DFT results

We ran r2SCAN+D3(BJ)-ATM on monoclinic C24H16S2 [P2_1/c] (external pressure of 1.5 GPa) and found that its electron effective mass m* is 1.98 m₀.
When cubic Nb4NaK3O12 [Im-3m] (-3.6% equibiaxial strain in (111)) is calculated with DFT-PBEsol (remark: doubtful: the result may have an error that comes from the set-up or the analysis), the electron effective mass m* is 0.37 m₀.